Cu3S2SeTaTe [Cm, monoclinic] was studied in PBEsol (remark: doubtful), where its mean electron effective mass equals 1.06 m_e.
tristrontium aluminate [I4/mmm, tetragonal] was studied in PBEsol, where its mean electron effective mass equals 0.55 m_e.
Within PBEsol, ordered Mg0.25Hg0.75S0.75Te0.25 [Pmn21, orthorhombic] (remark: doubtful: the gap is so narrow that the bands may be inverted) is found to have a mean electron effective mass of 0.04 m_e.
Within LDA, S2Se4Sn2Zr [P3m1, trigonal] is found to have a mean electron effective mass of 0.47 m_e.